Computed values

Crystal & Symmetry & Case & Functional & Remark & Result \\
\hline
YCuZnAl & R3m & - & PBEsol & - & volume per atom 18.1 Å^3/atom \\
monoclinic CdHgMgSe4Zn & No. 6 & - & MACE-MPA-0 (machine-learned potential) & - & E_f -0.69 eV/atom \\
orthorhombic ZrGe (zirconium germanide) & No. 63 & - & HSE06 & doubtful: it includes the strain energy of another functional's geometry & total energy with respect to the Fm-3m structure -48.54 meV atom⁻¹ \\
monoclinic Cu2AlS3 (copper aluminum sulfide) & No. 8 & - & r2SCAN & - & density of states within about 0.4 eV of the Fermi energy 0.532 states/eV per atom \\
AsSeCl & R3m & - & r²SCAN+D3(BJ) & - & CBM effective mass 0.29 m_e \\
GaAlAsBi & P3m1 & on the lattice of GaAlAsSb & SCAN & - & calculated band-gap energy 0.00 eV \\
CuCdSn2Sb4 & I-4 & - & r2SCAN & - & ρ_calc 5.819 g/cm^3; mean NN distance 2.647 Å; length of lattice vector a 6.340 Å; cell parameter along the c axis 12.78 Å; mean Cu-site bond distance (CN = 4) 2.535 Å \\
monoclinic Ge2STe3 & No. 8 & - & rev-vdW-DF2 & - & volume per atom 33.3 Å^3/atom \\